Simulation summary

| Crystal | Case | Functional | Remark | Result |
|---|---|---|---|---|
| initially bare Si0.5Ge0.5(100), with buckled dimers (p(2×2)), after adsorbing 6.5 HF per nm² | 1.23 nm² cell | HSE06//r2SCAN+rVV10 | a rebuilt layer, which a real surface needn't reach; one random arrangement of the alloy; r2SCAN+rVV10 missed its lab check on level shifts | energy of the highest occupied electronic state in the slab's upper half, with the vacuum level at zero -6.17 eV; LUMO energy of the top half of the slab with respect to the vacuum level -4.16 eV |
| PF_ads on cobalt (0001) | - | rev-vdW-DF2 | - | minimum bond length from adsorbed-species phosphorus to surface cobalt 2.12 Å; adsorbate F–P bond length 1.60 Å |